First-principles data

| Formula | System | Functional | Remark | Result |
|---|---|---|---|---|
| monoclinic β-Ga₂O₃ (C2/m) with 1.67% of the Ga atoms replaced by La (6.3×10²⁰ cm⁻³) | neutral impurity under periodic boundary conditions, site surrounded by 6 O, cell held at the undoped r2SCAN lattice, without spin-orbit coupling | r2SCAN | not checked against measurements | computed forbidden energy gap of the dopant-free host 2.964 eV |
| germanium-doped diamond (Fd-3m, 0.781% of C sites substituted, 1.4×10²¹ cm⁻³) | periodically repeated neutral dopants, lattice constants fixed at the undoped r2SCAN values, no SOC | LAK on r2SCAN geometries | not checked against measurements | computed forbidden energy gap of the dopant-free host 4.749 eV; computed minimum filled-to-empty band gap E_gap of the doped material across the Brillouin-zone sampling points 4.592 eV |
| S-substituted SiGe (F-43m, 3.12% S occupancy on the Ge site, 7.3×10²⁰ cm⁻³) | alloy with chemical order, periodic uncharged dopants, r2SCAN-optimized lattice of the undoped material, site-symmetry group -43m, spin-orbit effects ignored | HSE06 on r2SCAN geometries | not checked against measurements | computed forbidden energy gap of the dopant-free host 1.091 eV |
| 3C-SiC (F-43m) with V on 3.12% of the C sites (1.5×10²¹ cm⁻³) | periodic array of neutral dopants, at the undoped r2SCAN lattice, site symmetry 3m, no spin-orbit coupling | HSE06 on r2SCAN geometries | not checked against measurements | computed forbidden energy gap of the dopant-free host 2.223 eV; computed minimum filled-to-empty band gap E_gap of the doped material across the Brillouin-zone sampling points 0.606 eV |
| heavily selenium-doped GaP (F-43m, 1.5×10²¹ dopant atoms/cm³ on 6.25% of the phosphorus sites) | periodically repeated neutral dopants, lattice constants fixed at the undoped r2SCAN values, no SOC | LAK on r2SCAN geometries | not checked against measurements | computed forbidden energy gap of the dopant-free host 2.241 eV |
| Be-doped Si (Fd-3m, 7.7×10²⁰ cm⁻³, 1.56 at.% substitutional Be) | periodically repeated neutral dopants, lattice constants fixed at the undoped r2SCAN values, no SOC | TASK on r2SCAN geometries | not checked against measurements | computed forbidden energy gap of the dopant-free host 1.024 eV |
| crystalline Si₃Ge (P-4m2) with 7.5×10²⁰ cm⁻³ of Cd impurities at 6.25% Ge-site occupancy | non-SOC calculation, ordered alloy host at its undoped r2SCAN lattice constants, periodic neutral impurity array | TASK on r2SCAN geometries | not checked against measurements | computed forbidden energy gap of the dopant-free host 0.757 eV |